Calculated properties

amorphous InGaZnO4 cooled from the melt at 3 K/ps, Zn atom (bonded to 4 O; to 5 O without the defect; 2.57 Å from the defect) at interstitial H (charge -1; as a hydroxyl; nearest metals Ga at 2.3 Å, Zn at 2.5 Å, Zn at 2.6 Å, In at 3.0 Å and Zn at 3.1 Å) by LAK on r2SCAN geometries (remark: such values missed their lab check; a learned potential made the glass; it may ionize in a larger cell; metals trap two of the electrons, and in HSE06 such forms are almost never as stable as charge +1) -> electric quadrupole interaction constant C_Q(⁶⁷Zn) 20.5 MHz
amorphous In-Ga-Zn oxide (In:Ga:Zn = 1:1:2), Zn atom (bonded to 4 O; 3.57 Å from the defect) at interstitial H (charge -1; as H on metal; nearest metals Zn at 1.5 Å, In at 2.0 Å, In at 3.3 Å, Zn at 3.6 Å and In at 3.7 Å) by HSE06 on r2SCAN geometries (remark: such values missed their lab check; a learned potential made the glass; usually not the lowest form at this charge; includes a lasting rearrangement of the glass) -> electric quadrupole interaction constant C_Q(⁶⁷Zn) -23.1 MHz
amorphous Ga-Zn oxide (Ga:Zn = 1:2), Zn atom (bonded to 3 O at 1.81 to 1.92 Å), defect-free, quenched sample 1 by DFT-r2SCAN (remark: such values missed their lab check; a learned potential made the glass) -> electric quadrupole interaction constant C_Q(⁶⁷Zn) 54.6 MHz, quadrupole asymmetry parameter η 0.57
amorphous multicomponent oxide with In, Ga and Zn cations in a mole ratio of 1:3:6, Zn atom (bonded to 5 O; to 4 O without the defect; 2.62 Å from the defect) at an O vacancy holding two H (charge 0; as two H on metals; the missing O was bonded to 1 Ga and 3 Zn; nearest metals Zn at 2.0 Å, Zn at 2.1 Å, Ga at 2.6 Å, Zn at 2.8 Å and Zn at 3.3 Å) by LAK on r2SCAN geometries (remark: such values missed their lab check; a learned potential made the glass) -> electric quadrupole interaction constant C_Q(⁶⁷Zn) -30.6 MHz
amorphous multicomponent oxide with In, Ga and Zn cations in a mole ratio of 2:2:1, Zn atom (bonded to 4 O; 3.57 Å from the defect) at interstitial H (charge -1; as a hydroxyl; nearest metals Zn at 2.5 Å, In at 2.7 Å, In at 2.8 Å, Ga at 2.9 Å and Zn at 2.9 Å) by DFT-r2SCAN (remark: such values missed their lab check; a learned potential made the glass; it may ionize in a larger cell; metals trap two of the electrons, and in HSE06 such forms are almost never as stable as charge +1; includes a lasting rearrangement of the glass) -> electric quadrupole interaction constant C_Q(⁶⁷Zn) -11.7 MHz, quadrupole asymmetry parameter η 0.81
amorphous Ga-Zn-O with Ga:Zn = 1:5, Zn atom (bonded to 4 O; 3.62 Å from the defect) at interstitial H (charge -1; as H on metal; nearest metals Zn at 1.6 Å, Zn at 1.8 Å, Zn at 2.6 Å, Ga at 2.9 Å and Zn at 3.2 Å) by LAK on r2SCAN geometries (remark: such values missed their lab check; a learned potential made the glass; usually not the lowest form at this charge; the sign means little, as η is near 1) -> electric quadrupole interaction constant C_Q(⁶⁷Zn) -24.0 MHz
amorphous In-Ga-Zn oxide (In:Ga:Zn = 2:1:1), Zn atom (bonded to 4 O; 3.84 Å from the defect) at an O vacancy (charge +2; the missing O was bonded to 1 In, 1 Ga and 2 Zn; nearest metals Zn at 1.9 Å, Ga at 2.0 Å, In at 2.0 Å, Zn at 2.7 Å and Zn at 3.7 Å) by DFT-r2SCAN (remark: such values missed their lab check; a learned potential made the glass; includes a lasting rearrangement of the glass) -> electric quadrupole interaction constant C_Q(⁶⁷Zn) -12.2 MHz, quadrupole asymmetry parameter η 0.62
amorphous multicomponent oxide with In, Ga and Zn cations in a mole ratio of 1:1:4, Zn atom (bonded to 4 O at 1.94 to 1.99 Å) (the higher in coupling of 2 such), quenched, defect-free, sample ID 3 by LAK on r2SCAN geometries (remark: such values missed their lab check; a learned potential made the glass) -> electric quadrupole interaction constant C_Q(⁶⁷Zn) 15.9 MHz